Simulation summary

formula; space group; functional; result
monoclinic Hg2OTe; Cm; r²SCAN; Te–neighbour distance averaged over the 4 closest atoms 2.822 Å
monoclinic Be2Zn2TeSe3; C2; HSE06; "Te–neighbour distance averaged over the 4 closest atoms 2.511 Å; Se–neighbour distance averaged over the 4 closest atoms 2.367 Å"
monoclinic Cd4Hg2Se2TeS3; C2; HSE06; "Te–neighbour distance averaged over the 4 closest atoms 2.793 Å; S–neighbour distance averaged over the 4 closest atoms 2.576 Å"
Zn3TeO2; Cmc21; r²SCAN; Te–neighbour distance averaged over the 4 closest atoms 2.664 Å
triclinic Cu2Al2TeSeS2; P1; HSE06; Te–neighbour distance averaged over the 4 closest atoms 2.582 Å